Calculated properties

Task: estimate the RPBE on rescaled rev-vdW-DF2 geometries result for C in place of one Si atom 0.4 Å below the Sc-terminated ScSi(010) surface (axes c < a < b) (remark: the same calculation in rev-vdW-DF2 missed its lab check on pure metals).
Answer: substitution energy (C taken from gaseous CH4 minus 2 H2, Si returned to solid Si) 3.67 eV

Q: What does HSE06-D3(BJ)//r2SCAN+rVV10 with a CCSD(T) cluster correction give for the etch step (*Si)2SiF2 + HF(g) → (*Si)SiF3 + *SiH (HF breaking the Si-Si back bond; once the site has reacted with 1 F2) on Si(111) capped by a monolayer of F, one on each topmost Si (1.15 nm² supercell) (remark: not checked against measurements; an adsorbed atom starts beneath the surface; other bonds change too)?
A: The reaction energy (from the separated reactants to the product) is -1.16 eV.

Q: What does r2SCAN meta-GGA give for Ga on Zn's site next to interstitial O in InGaZnO4 (P2/m) (with its cations ordered, in its lowest form at each charge) (remark: the pair may not be bound; not checked against measurements)?
A: The transition level above valence band (+1/-1) is 1.02 eV, the pressure coefficient of the transition level's height above the valence band (+1/-1) is -13 meV/GPa and the pressure coefficient of the transition level's depth below the conduction band (+1/-1) is 33 meV/GPa.

Q: What does rev-vdW-DF2 on r2SCAN+rVV10 geometries give for one He atom in a-C:H with 36 at.% H (modeled as C96H54) (min.-energy site, 1 cell, d(center–nearest atom) = 2.37 Å in pristine glass, min. contact d(He···H) = 2.40 Å) (remark: not checked against measurements; the glass is a bond-switching model)?
A: The solution energy (from the free gas, negative if bound) is 0.01 eV.

Q: What does r2SCAN on r2SCAN+rVV10 geometries give for a C atom (bonded to 2 H and 2 C) of intact adsorbed EtCOOH on Al2O3 (amorphous, 7.2 surface OH per nm²) (surface coverage 0.90 nm⁻²) (remark: one small patch, and a learned potential made the glass; the surface is metastable, as it has a lower form)?
A: The Bader charge of C (ground state) is 0.06 e, the Bader charge of C (with the core hole, counting its charge) is -1.07 e and the adsorbate's gain of Bader electrons with the core hole (which overstates the charge transfer) is 0.08.

Task: estimate the transition-state theory on r2SCAN-D4//PBE0-D3(BJ) with Lindemann falloff result for the gas-phase reaction Al(EtCp)(CH3)2 → AlH(CH3)2 + cyclo[C(CHCH3)CHCHCHCH] (remark: the same calculation in ωB97M-V missed its lab check on main-group rates; the saddle lies below the separated products; a bond opens before this saddle, over an unknown barrier).
Answer: log10 of an upper bound on the rate constant in s⁻¹ (300 °C, in 100 Pa of N2) -0.8

Q: What does r2SCAN meta-GGA give for an O atom (bonded to 2 In, 1 Ga and 1 Zn; 3.10 Å from the defect) at an O vacancy (charge +2; the missing O was bonded to 2 In and 2 Zn; nearest metals Zn at 2.3 Å, In at 2.6 Å, Zn at 2.8 Å, In at 2.8 Å and Ga at 3.1 Å) in amorphous phase of In-Ga-Zn-O with 5:1:3 cation stoichiometry (remark: such values missed their lab check; a learned potential made the glass; includes a lasting rearrangement of the glass)?
A: The quadrupole coupling C_Q of ¹⁷O is -3.26 MHz and the field-gradient asymmetry η is 0.74.

Task: estimate the r2SCAN ΔSCF on HSE06 geometries result for a Zn atom (bonded to 1 H at 1.68 Å and 3 O at 1.92 to 2.06 Å; bonded to the added H; 0.3 Å into the amorphous InGa3Zn2O8 from the interface) at an O vacancy with added 2 H (charge +2; 0.9 Å into the amorphous InGa3Zn2O8 from the interface) in a stack of amorphous InGa3Zn2O8 with an amorphous Al2O3 overlayer (remark: atoms' shifts narrowly missed their lab check; one small model of the interface; includes a wider rearrangement of the stack).
Answer: core-level Zn 2p binding-energy shift (relative to the mean line inside the amorphous InGa3Zn2O8 without the defect) 1.41 eV

Q: What does LAK on r2SCAN geometries give for a Zn atom (bonded to 4 O; 2.59 Å from the defect) (the lower in coupling of 2 such) at interstitial H (charge -1; as a hydroxyl; nearest metals Zn at 2.6 Å, Zn at 2.6 Å, Ga at 2.6 Å, Ga at 2.6 Å and In at 2.9 Å) in amorphous phase of In-Ga-Zn-O with 1:1:2 cation stoichiometry (remark: such values missed their lab check; a learned potential made the glass; metals trap two of the electrons, and in HSE06 such forms are almost never as stable as charge +1; includes a lasting rearrangement of the glass; the sign means little, as η is near 1)?
A: The quadrupole coupling C_Q of ⁶⁷Zn is -23.5 MHz.

Q: What does a collision-limit estimate on CCSD(T)//PBE0-D3(BJ) with Lindemann falloff give for the gas-phase reaction PtF5 → PtF4 + F (remark: not checked against measurements; the program warned about an electronic state; spin-orbit coupling is treated only roughly)?
A: The log10 of an upper bound on the rate constant in s⁻¹ (300 °C, in 100 Pa of N2) is 0.7.

Task: estimate the r2SCAN+rVV10 result for TiCl4 adsorbate on a hydroxylated monoclinic HfO2(001) surface with a bridging OH coverage of 7.6 per nm² (undissociated, 0.95 molecules/nm²).
Answer: net Bader charge on the adsorbate -0.20 e and vacuum level shift on adsorption 0.79 eV

Q: What does HSE06 hybrid DFT give for a near-interface O vacancy with added NH, for a-HfO2 on a-In2O3 (z = 1.3 Å into amorphous In2O3, with z = 0 at interface 1) (remark: one site in one model; the passivant doesn't stay bonded at the defect)?
A: The net spin moment (charge state +4) is 0.00 μB.

Task: estimate the r2SCAN with HSE06 band edges + a hydrogenic model with r2SCAN's band mass result for interstitial Mg in GeSi3 (P-4m2) (an ordered alloy) (remark: a lower state may be missing; this method missed its lab check).
Answer: transition level above valence band (+2/+1) 0.80 eV, transition level below conduction band (+2/+1) 0.12 eV, transition level above valence band (+1/0) 0.90 eV and transition level below conduction band (+1/0) 0.03 eV

Task: estimate the PBE0-D3(BJ)//ωB97X-D3(BJ) result for gaseous ScMe2⁻ (singlet, anion of: dimethylscandium).
Answer: electronic energy of the triplet relative to the singlet 0.26 eV

Q: What does harmonic transition-state theory on RPBE//rev-vdW-DF2 give for the reaction ScCp2Cl* + H* → ScCpCl* + CpH* on Al/Sc-terminated Al3Sc(111) (remark: DFT didn't follow the whole path; an earlier saddle may be higher)?
A: The log10 of the forward rate constant in s⁻¹ (200 °C, per site at unit coverages) is 0.4, the log10 of the forward rate constant in s⁻¹ (300 °C, per site at unit coverages) is 2.5, the log10 of the forward rate constant in s⁻¹ (400 °C, per site at unit coverages) is 4.0 and the log10 of the backward rate constant in s⁻¹ (300 °C, per site at unit coverages) is 6.1.

Task: estimate the r2SCAN+rVV10 result for amorphous SiO2 bearing 4.1 Si-CH3 per nm², with adsorbed CO2 (undissociated, 0.69 molecules/nm²) (remark: not checked against measurements; one small patch, and a learned potential made the glass; at best metastable, as a reacted form is lower in r2SCAN+rVV10).
Answer: adsorption energy (negative if bound) -0.33 eV

Task: estimate the scalar-relativistic MP2 result for an isolated pair of neutral F and Sn atoms (lowest electronic state found, spin-unrestricted) (remark: unlike r2SCAN's).
Answer: net number of unpaired spins (1 Å apart) 1

Q: What does HSE06 on r2SCAN geometries give for an O atom (bonded to 2 In and 1 Zn; 2.79 Å from the defect) at interstitial H (charge -1; as a hydroxyl; nearest metals Zn at 2.5 Å, Zn at 2.6 Å, In at 2.7 Å, In at 2.8 Å and Zn at 2.9 Å) in amorphous In-Ga-Zn oxide (In:Ga:Zn = 1:1:4) (remark: such values missed their lab check; a learned potential made the glass; it may ionize in a larger cell; metals trap two of the electrons, and in HSE06 such forms are almost never as stable as charge +1)?
A: The quadrupole coupling C_Q of ¹⁷O is 3.88 MHz.

Task: estimate the B3LYP-D4/C-PCM result for the third transition state in the aqueous cleavage of the Si-O bond of Si(OH)3-OSn(OH)3 (a cluster model of a silicate of Sn) by HF2⁻ (3 further explicit waters, etchant at 1 mol/L, associative path; at this point: 3 H transfers).
Answer: Si-O distance (bond to the leaving group) 1.650 Å and magnitude of the imaginary frequency 573 cm-1

Task: estimate the B2GP-PLYP-D3(BJ)//ωB97X-D3(BJ) result for gaseous NiI⁻ (triplet, anion of: nickel monoiodide) (remark: the singlet is spin-contaminated, so the true gap is probably about twice this; a ground state's spin is unsure; an electronic state is unsure).
Answer: electronic energy of the singlet relative to the triplet -0.68 eV

Task: estimate the RPBE ΔSCF on r2SCAN+rVV10 geometries result for a surface Ru atom (bonded to 9 Ru, and to C and Al of the adsorbate; 1.1 Å below the adsorbate-free surface's top heavy atom) beside intact adsorbed AlMe3 on Ru(0001) with one hcp-bound O atom per four top-layer Ru atoms (2×2 periodicity) (surface coverage 0.99 nm⁻²) (remark: its lab check passed, but had no case like this; partly dissociated, with a bond stretched by over 18%; at best metastable, as a reacted form is lower).
Answer: core-level Ru 3d5/2 binding energy (from the Fermi level, calibrated to one measured line) 279.65 eV and core-level Ru 3d5/2 binding-energy shift (relative to the substrate's own line) -0.34 eV

Task: estimate the r2SCAN meta-GGA result for (010) surface of MnP-type RhSi after random deposition of 7.8 O atoms per nm² and annealing (configurational average (2 samples), supercell area A = 142 Å²) (remark: not checked against measurements).
Answer: fraction of reflected electrons that keep their in-plane wavevector 0.58 and fraction of electrons reflected into another band 0.57

Task: estimate the HSE06 hybrid DFT result for Al1 Zr3 (Pm-3m) (DFT-r2SCAN optimised crystal structure).
Answer: product ρλ of resistivity and mean free path (constant mean free path) 14.6 ×10⁻¹⁶ Ω m²

Task: estimate the LAK on r2SCAN geometries result for a Zn atom (bonded to 4 O; 3.93 Å from the defect) at an O vacancy holding one H (charge +1; as H on metal; the missing O was bonded to 3 Ga and 1 Zn; nearest metals Ga at 1.8 Å, Ga at 2.2 Å, Ga at 2.3 Å, Zn at 2.3 Å and Ga at 2.9 Å) in amorphous In-Ga-Zn oxide (In:Ga:Zn = 1:3:2) (remark: such values missed their lab check; a learned potential made the glass).
Answer: quadrupole coupling C_Q of ⁶⁷Zn 24.8 MHz